orthorhombic Ir1 P1 Te1 in Pmn21 by r2SCAN -> mh* along a 0.22 m_0, m*h,b 0.24 m_0, hole effective mass along the c axis 0.69 m_0
YCoNi in P-6m2 by r2SCAN -> volume 17.2 Å³ per atom
triclinic Br6 Se8 Ta3 in P-1 by HSE06 -> computed band gap Eg 0.00 eV
cubic CaScAgIn intermetallic in F-43m by r2SCAN -> bare conduction-electron plasma energy Ep 4.38 eV, lowest plasmon excitation energy 11.53 eV, localised surface plasmon Q factor (−ε1/ε2) for 633 nm light 0.08, solar-weighted absorptance of an optically thick sample 46 %, daylight transmission at 10 nm thickness 39 %, avg. Im ε_inter for λ from 800 to 2500 nm 21
monoclinic cesium radium niobium oxide Cs2RaNb2O7 in C2/m by r2SCAN -> splitting of the top two valence bands 0.00 eV
Cr4As3P in Pmm2 by r2SCAN -> phosphorus 3p occupation number per atom 3.9, occupied P 3p band centre relative to EF -3.90 eV
orthorhombic cesium strontium arsenide CsSrAs in Pnma by HSE06 -> computed min. direct gap 2.27 eV, computed band-gap energy (incl. SOC) 2.20 eV
orthorhombic strontium copper phosphide SrCuP2 in Cmcm by r2SCAN -> dNN(P–P) 2.38 Å, nearest-neighbour Cu–P distance 2.40 Å, nearest-neighbour Sr–P distance 3.08 Å
KPbPmBr6 in P-31c by HSE06 (remark: 4f levels left out) -> computed min. direct gap 5.06 eV
triclinic Ca(HSeO3)2·H2O in P-1 by r2SCAN -> stiffness coefficient c44 18.4 GPa, stiffness coefficient c55 10.6 GPa, stiffness coefficient c66 18.1 GPa, stiffness coefficient c14 -0.2 GPa, stiffness coefficient c15 1.7 GPa, stiffness coefficient c16 0.2 GPa
orthorhombic yttrium uranium sulfide YUS3 in Pnma by r2SCAN -> computed band-gap energy (incl. SOC) 0.00 eV
orthorhombic Pt2RhAl intermetallic in Fmmm by r2SCAN -> stiffness coefficient c11 311 GPa, stiffness coefficient c12 217 GPa, stiffness coefficient c13 176 GPa, stiffness coefficient c22 258 GPa, stiffness coefficient c23 223 GPa, stiffness coefficient c33 336 GPa
tetragonal calcium copper oxide CaCu2O2 in I41/amd by r²SCAN shifted to the HSE06 gap -> zero-frequency electronic refractive index 2.30, high-frequency dielectric constant 5.31, index of refraction n for 589 nm light 2.46, Δn(λ → ∞) 0.082, optical anisotropy Δn (589 nm) 0.136, threshold energy for direct absorption of 1 per micrometer 2.76 eV
tetragonal strontium platinum arsenide SrPtAs in I41md by r2SCAN -> plasma frequency 3.64 eV, r.m.s. Fermi speed 5.70 ×10⁵ m/s, ρ·λ 21.5 ×10⁻¹⁶ Ω m², ωp,min 3.25 eV, Drude plasma energy (maximum over directions) 3.82 eV, ρλ product along the best axis 19.0 ×10⁻¹⁶ Ω m²
triclinic B1 F5 Tl1 in P-1 by HSE06 -> computed min. direct gap 4.09 eV, computed band-gap energy (incl. SOC) 4.02 eV, computed direct band gap with SOC 4.10 eV
trigonal Bi2 Pb2 S3 Se2 in P-3m1 by r²SCAN+rVV10 -> electron DOS effective mass 0.23 m_0, effective density of states in the conduction band at 300 K 2.8e+18 cm⁻³, energy difference between the first and second conduction bands 0.54 eV, effective mass of a hole (m*h) 0.31 m_0, DOS effective mass m*_DOS (holes) 0.30 m_0, effective density of states for holes at T = 300 K 4.1e+18 cm⁻³